Simulation summary

Task: estimate the r2SCAN result for LiAgIn2Te4 in I-4 (temperature: 300).
Answer: largest principal value of the r2SCAN BTE lattice thermal conductivity tensor at 300 K 2.54 W/(m·K), lattice contribution to the thermal conductivity at 300 K (directional average, single isotope per element, r2SCAN + BTE) 2.53 W/(m·K), Γ_4ph/Γ_total of heat-carrying phonons (r2SCAN, 300 K) 30 %, phonon MFP at 50% of cumulative κ_L at 300 K from the Boltzmann transport equation with r2SCAN 112.5 nm, lattice thermal conductivity κ_a at 300 K from r2SCAN BTE calculations 2.50 W/(m·K) and lattice contribution to the thermal conductivity along b at 300 K (Boltzmann transport, r2SCAN meta-GGA) 2.50 W/(m·K)

Task: estimate the r2SCAN result for the (100) surface of Ca6PbN2Se in Fm-3m (remark: may be polar).
Answer: γ_surf 0.89 J/m2

Q: What does r²SCAN+rVV10 give for MgBe4Se5 in I-4?
A: The E_form is -1.01 eV per atom.

Task: estimate the r2SCAN result for TiCu2H3 in P4/nmm.
Answer: V/N 8.0 Å^3/atom